DFT results

Within r2SCAN+rVV10, an isolated Ir adatom on W(110) with a 0.5 ML (2×1) overlayer of O occupying threefold hollow sites is found to have a closest W separation at the diffusion saddle point (lowest-barrier hop) of 2.38 Å, a saddle-point height over the outermost atom of the clean surface, lowest-energy hopping path of 0.76 Å, a q_Bader at the saddle point of the easiest hop of -0.65 e and an adatom spin moment magnitude (Hirshfeld) at the lowest-barrier hopping saddle point of 0.00 μB.